Calculated properties

With DFT-HSE06, we obtain for Ge5Si (Cmc21) a calculated band gap Eg of 0.62 eV.

Calculations on AsB15N16 (C2/m) with HSE06+D3 yield a calculated band gap Eg of 4.51 eV.

With DFT-r2SCAN, we obtain for LaIn2 (Imma) a calculated band gap Eg of 0.00 eV.

With DFT-r2SCAN, we obtain for As8Fe8NaSr3 (C2/m) a calculated band gap Eg of 0.00 eV.

Calculations on Ag11AlAs3GdSe16 (Pm) with r²SCAN+rVV10 yield a calculated band gap Eg of 0.29 eV.

With DFT-HSE06, we obtain for CuLi7O16Si4Sr4 (P-4) a calculated band gap Eg of 4.26 eV.

Calculations on AlLiMg2N4Sr2 (P21/m) with DD-RSH-CAM with spin-orbit coupling yield a calculated band gap Eg of 3.87 eV.

With DFT-HSE06, we obtain for CsDyMgSe3 (Cmcm) (remark: 4f levels left out) a calculated band gap Eg of 3.26 eV.

Calculations on BaTi6O12 (I4/m) with r²SCAN+U yield a calculated band gap Eg of 0.56 eV.

With DFT-HSE06, we obtain for CsCu2S2TaTe2 (Ama2) a calculated band gap Eg of 2.20 eV.

With G0W0 with spin-orbit coupling, we obtain for Hg4K7Te4Tl (P-43m) a calculated band gap Eg of 1.80 eV.

With DFT-r2SCAN, we obtain for Ga2MgTe4 (Pc) a calculated band gap Eg of 1.75 eV.

Calculations on AlSi3Y4 (I4/mcm) with DFT-r2SCAN yield a calculated band gap Eg of 0.00 eV.

With DFT-PBEsol, we obtain for PbSn3(PO4)4 (P21) a calculated band gap Eg of 3.45 eV.

Calculations on Ga3RhO6 (P21/m) with DFT-HSE06 yield a calculated band gap Eg of 3.31 eV.

Calculations on Ni4Cu4Bi3Sb (Fm-3m) with DFT-r2SCAN yield a calculated band gap Eg of 0.00 eV.

Calculations on BiScSe (P4/nmm) with r²SCAN+rVV10 yield a calculated band gap Eg of 0.00 eV.

With DFT-HSE06, we obtain for Ba3AsCl3 (Pm-3m) a calculated band gap Eg of 1.61 eV.

With DFT-r2SCAN, we obtain for 4H-silicon carbide (P63mc) a calculated band gap Eg of 2.61 eV. In the lab, SiC (P63mc) shows a band gap of 3.26 eV (4H, 300 K).

Calculations on C51O (R3) with HSEsol yield a calculated band gap Eg of 1.73 eV.

With DFT-HSE06, we obtain for Ca5F5O7WY (P1) a calculated band gap Eg of 5.08 eV.

Calculations on FeNi19O20 (C2/m) with r²SCAN+U yield a calculated band gap Eg of 2.21 eV.

With DFT-HSE06, we obtain for Cs2Li2SeS (Pmma) a calculated band gap Eg of 3.46 eV.

With HSEsol, we obtain for Cu3SiTe4 (I-42m) a calculated band gap Eg of 0.00 eV.